DFT results

compound  case  functional  remark  result
OCH₃-terminated α-cristobalite SiO₂(101) (4.9 OCH₃/nm²)  reaction OMe* + SiMe3(NMe2) → NMe2* + SiMe3(OMe) (SiMe3(NMe2) = (dimethylamino)trimethylsilane), 1.63 nm² of surface per supercell  rev-vdW-DF2//r²SCAN+rVV10  r2SCAN+rVV10 missed its lab check on barriers  transition-state energy (relative to the separated reactants) 1.47 eV
loss of one H atom from adsorbed CHC(O)CH₂O to the Cu(111) surface, leaving CHC(O)CHO* and H*  -  harmonic transition-state theory on r²SCAN+rVV10//rev-vdW-DF2  the same calculation in rev-vdW-DF2 missed its lab check on barriers  log10 of the forward rate constant in s⁻¹ (200 °C) 2.5; log10 of the forward rate constant in s⁻¹ (300 °C) 4.5; log10 of the forward rate constant in s⁻¹ (400 °C) 5.8; log10 of the backward rate constant in s⁻¹ (300 °C, per site at unit coverages) 5.5